Simulation summary

compound	case	functional	remark	result
gaseous Ni(CO)3(py)	name: tricarbonyl(pyridine)nickel	ωB97M-V//ωB97X-D3(BJ)	not checked against measurements	EA_adiab 0.31 eV; negative-ion vertical detachment energy 0.40 eV
gaseous AlMe2(OH)	name: hydroxodimethylaluminium	B2GP-PLYP-D3(BJ)//ωB97X-D3(BJ)	not checked against measurements; the ion is at best metastable	EA_adiab -0.17 eV; negative-ion vertical detachment energy 0.56 eV
gaseous CH3CH2SCH2CH2	-	ωB97M-V//ωB97X-D3(BJ)	not checked against measurements	adiabatic EA with the anion optimized to a complex of weakly interacting fragments 1.74 eV
gaseous Si(CF3)Cl3	name: trichloro(trifluoromethyl)silane	ωB97M-V//ωB97X-D3(BJ)	-	EA_adiab 0.85 eV
gaseous OSiMe3	name: trimethylsiloxyl radical	PBE0-D3(BJ)//ωB97X-D3(BJ)	this method's mean absolute error is over its lab check's limit	EA_adiab 2.74 eV
gaseous Co(C2H4)2	name: bis(ethylene)cobalt	PBE0-D3(BJ)//ωB97X-D3(BJ)	not checked against measurements	EA_adiab 0.38 eV; negative-ion vertical detachment energy 0.77 eV
gaseous AlH2(NMe2)	name: (dimethylamido)dihydridoaluminium	B2GP-PLYP-D3(BJ)//ωB97X-D3(BJ)	not checked against measurements; the ion is at best metastable	EA_adiab -0.12 eV; negative-ion vertical detachment energy 0.53 eV
gaseous Mo(CO)6	name: hexacarbonylmolybdenum	PBE0-D3(BJ)//ωB97X-D3(BJ)	not checked against measurements	EA_adiab 0.60 eV; negative-ion vertical detachment energy 1.55 eV
gaseous Si5H12	name: neopentasilane	ωB97M-V//ωB97X-D3(BJ)	not checked against measurements	EA_adiab 0.21 eV; negative-ion vertical detachment energy 1.42 eV
gaseous SOCl	name: chlorooxosulfur	CCSD(T)//ωB97X-D3(BJ)	a ground state's spin is unsure	EA_adiab 1.86 eV
gaseous CH3CHNHC(CH3)NCH(CH3)2	-	ωB97M-V//ωB97X-D3(BJ)	not checked against measurements	EA_adiab 0.21 eV
gaseous Ta(NH2)4	name: tetraamidotantalum	PBE0-D3(BJ)//ωB97X-D3(BJ)	not checked against measurements; the ion is at best metastable	EA_adiab -0.42 eV; negative-ion vertical detachment energy 0.43 eV
gaseous SeF2	name: selenium difluoride	PBE0-D3(BJ)//ωB97X-D3(BJ)	this method's mean absolute error is over its lab check's limit	EA_adiab 2.16 eV
gaseous BF2I	name: difluoroiodoborane	CCSD(T)//ωB97X-D3(BJ)	not checked against measurements	EA_adiab 0.29 eV; negative-ion vertical detachment energy 1.87 eV
gaseous Hhfac	name: hexafluoroacetylacetone (enol)	PBE0-D3(BJ)//ωB97X-D3(BJ)	this method's mean absolute error is over its lab check's limit	EA_adiab 1.76 eV
gaseous TaCl3(OiPr)	name: trichloro(isopropoxo)tantalum	ωB97M-V//ωB97X-D3(BJ)	not checked against measurements; spin-contaminated	EA_adiab 1.58 eV; negative-ion vertical detachment energy 2.44 eV